Calculated properties

When the 197Au Mössbauer parameters of tetragonal MnPd$_{4}$Au$_{4}$ [No. 139] is calculated with r2SCAN meta-GGA, the quadrupole splitting (Au) is -0.79 mm/s, the field gradient Vzz (Au) is -7.29 ×10²¹ V/m² and the field gradient's asymmetry (Au) is 0.34.
We ran r2SCAN meta-GGA on the 197Au Mössbauer parameters of tetragonal Fe$_{2}$Pt$_{3}$Au [No. 123] and found that its quadrupole splitting (Au) is 0.20 mm/s, its field gradient Vzz (Au) is 1.91 ×10²¹ V/m² and its field gradient's asymmetry (Au) is 0.00.
We ran r2SCAN meta-GGA on the 197Au Mössbauer spectrum of Ba2Ag4AuZn3 [P-4m2] and found that its quadrupole splitting (Au) is 1.28 mm/s, its field gradient Vzz (Au) is 12.1 ×10²¹ V/m² and its field gradient's asymmetry (Au) is 0.00.
When the 197Au Mössbauer spectrum of CuAu2Zn3 [Cmmm] is calculated with r2SCAN meta-GGA, the quadrupole splitting (Au) is 0.82 mm/s, the field gradient Vzz (Au) is 7.74 ×10²¹ V/m² and the field gradient's asymmetry (Au) is 0.04.
We ran r2SCAN meta-GGA on the 193Ir Mössbauer parameters of tetragonal Sc$_{4}$IrCu$_{3}$ [No. 123] and found that its quadrupole splitting (Ir) is -0.16 mm/s, its field gradient Vzz (Ir) is -1.02 ×10²¹ V/m² and its field gradient's asymmetry (Ir) is 0.00.
When the 193Ir Mössbauer spectrum of Sr3Ir2Ge4 [C2/m] is calculated with r2SCAN meta-GGA, the quadrupole splitting (Ir) is 1.36 mm/s, the field gradient Vzz (Ir) is 8.01 ×10²¹ V/m² and the field gradient's asymmetry (Ir) is 0.78.
We ran r2SCAN meta-GGA on the 197Au Mössbauer parameters of tetragonal PdAuGa$_{4}$ [No. 123] and found that its quadrupole splitting (Au) is -0.31 mm/s, its field gradient Vzz (Au) is -2.95 ×10²¹ V/m² and its field gradient's asymmetry (Au) is 0.00.
We ran r2SCAN+rVV10 on the 197Au Mössbauer spectrum of RbTlAu2S2 [Amm2] and found that its quadrupole splitting (Au) is -5.67 mm/s, its field gradient Vzz (Au) is -53.4 ×10²¹ V/m² and its field gradient's asymmetry (Au) is 0.08.
When the 193Ir Mössbauer parameters of hexagonal Y$_{8}$IrIn$_{3}$ [No. 186] is calculated with r2SCAN meta-GGA, the quadrupole splitting (Ir) is 1.45 mm/s, the field gradient Vzz (Ir) is 9.38 ×10²¹ V/m² and the field gradient's asymmetry (Ir) is 0.00.
We ran r2SCAN meta-GGA on the 197Au Mössbauer parameters of orthorhombic BaAuGe$_{2}$ [No. 63] and found that its quadrupole splitting (Au) is 0.88 mm/s, its field gradient Vzz (Au) is 8.32 ×10²¹ V/m² and its field gradient's asymmetry (Au) is 0.07.
When the 197Au Mössbauer parameters of monoclinic Cs$_{4}$AuI$_{7}$ [No. 12] is calculated with r2SCAN+rVV10, the quadrupole splitting (Au) is -2.95 mm/s, the field gradient Vzz (Au) is -27.7 ×10²¹ V/m² and the field gradient's asymmetry (Au) is 0.16.
We ran r2SCAN meta-GGA on the 193Ir Mössbauer spectrum of CoSc2IrO8 [Cmmm] and found that its quadrupole splitting (Ir) is -2.97 mm/s, its field gradient Vzz (Ir) is -18.0 ×10²¹ V/m² and its field gradient's asymmetry (Ir) is 0.66.
We ran r2SCAN meta-GGA on the 193Ir Mössbauer spectrum of Y3Ir2Ga [P4/mmm] and found that its quadrupole splitting (Ir) is -0.77 mm/s, its field gradient Vzz (Ir) is -4.98 ×10²¹ V/m² and its field gradient's asymmetry (Ir) is 0.00.
When the 197Au Mössbauer parameters of tetragonal Hf$_{2}$AuSb$_{3}$ [No. 115] is calculated with r2SCAN meta-GGA, the quadrupole splitting (Au) is 1.81 mm/s, the field gradient Vzz (Au) is 17.0 ×10²¹ V/m² and the field gradient's asymmetry (Au) is 0.00.
When the 197Au Mössbauer spectrum of KAuPTe3 [C2/m] is calculated with r2SCAN+rVV10, the quadrupole splitting (Au) is -5.12 mm/s, the field gradient Vzz (Au) is -48.3 ×10²¹ V/m² and the field gradient's asymmetry (Au) is 0.05.
When the 197Au Mössbauer spectrum of Ti2AgAu [Pmma] is calculated with r2SCAN meta-GGA, the quadrupole splitting (Au) is -2.00 mm/s, the field gradient Vzz (Au) is -18.6 ×10²¹ V/m² and the field gradient's asymmetry (Au) is 0.29.